Calculated properties

compound; method; valence offset (film less substrate) [eV]; conduction offset (film less substrate) [eV]
monoclinic Lu2SiO5(10-1) covered by monoclinic Y2SiO5(10-1), coincidence cell 2; r2SCAN+rVV10 with HSE06 band edges; -0.324; -0.280
cubic SrZrO3(100) covered by cubic PbS(100); r2SCAN+rVV10 with HSE06 band edges; 1.99; -2.41
spinel ZnAl2S4(100) covered by cubic LiCl(100); r2SCAN+rVV10 with HSE06 band edges; -0.601; 3.88
Fm-3m Ar(111) on P21/m PbTi3O7(001); r2SCAN+rVV10 with HSE06 band edges; -4.04; 3.08
cubic CaO(100) covered by scheelite-type HfGeO4(001); r2SCAN+rVV10 with HSE06 band edges; -3.02; -2.09
orthorhombic Si2N2O(100) covered by trigonal GeO2(10-10); r2SCAN+rVV10 with HSE06 band edges; -1.48; -2.70
Pnma CaTiO3(001) on P21/c LaTaO4(001), fit 2; r2SCAN+rVV10 with HSE06 band edges; -0.612; -1.68
stannite Ag2ZnSnS4(001) covered by cubic ZnS(100); r2SCAN+rVV10 with HSE06 band edges; 0.382; 2.46
tetragonal NiF2(110) covered by tetragonal MgF2(110); r2SCAN+rVV10 with HSE06 band edges; -2.07; 1.57
orthorhombic Ba2PdF6(100) covered by cubic CsF(100); r2SCAN+rVV10 with HSE06 band edges; -1.31; 2.01
tetragonal SrTiN2(001) covered by cubic LaN(100); r2SCAN+rVV10 with HSE06 band edges; 0.532; -0.743
zircon-type HfSiO4(101) covered by TiO2(110) (P4_2/mnm), coincidence cell 3; r2SCAN+rVV10 with HSE06 band edges; -0.208; -4.12
orthorhombic LaOS(201) covered by cubic InP(100); r2SCAN+rVV10 with HSE06 band edges; 0.379; -0.753
Pm-3m BaZrO3(100) on Fm-3m CrN(100); r2SCAN+rVV10 with HSE06 band edges; -3.02; 0.0413
rhombohedral InF3(11-20) covered by rhombohedral CaPdF6(11-20), coincidence cell 2; r2SCAN+rVV10 with HSE06 band edges; 0.765; -1.24
Fm-3m NaCl(100) on I4/mmm K2MgH4(001), fit 2; r2SCAN+rVV10 with HSE06 band edges; -3.41; -1.33